{"compound": "heavily doped AlAs (F-43m) with 1.56% substitution of Al by Si ([Si] = 3.4×10²⁰ cm⁻³)", "system": "neutral dopants in a periodic supercell, lattice constants fixed at the undoped r2SCAN values, -43m site symmetry", "method": "DFT-r2SCAN", "remark": "not checked against measurements", "mean bond distance between the silicon atom and its first neighbours [Å]": 2.407, "Si off-center displacement [Å]": 0.00, "average first-shell distance around the replaced atom in the undoped lattice [Å]": 2.459}